1. monoclinic HfO2 (space group P21/c), Sn incorporated on the Hf sublattice next to F incorporated on the O sublattice, charge -1, on the O site with 3 Hf at 2.04 to 2.14 Å, atom: Hf with 6 O at 2.04 to 2.22 Å and 1 F at 2.19 Å, 2.2 Å from the defect: r2SCAN meta-GGA Hf Bader charge q (ground state) 2.65 e, defect-induced change in the Bader charge on hafnium 0.00 e